1. wurtzite aluminum nitride, Ge incorporated on the Al sublattice adjacent to Y incorporated on the Al sublattice, charge 0, spin 1/2, about C1 symmetry, nucleus: N with 3 Al at 1.87 to 1.92 Å and 1 Ge at 1.95 Å, 1.95 Å from the atom with the most spin: r2SCAN on HSE06 geometries (remark: this charge is never the stable one) quadrupole coupling eQVzz/h of ¹⁴N 1.63 MHz, net spin on the atom (in its Voronoi cell) 0.131 electrons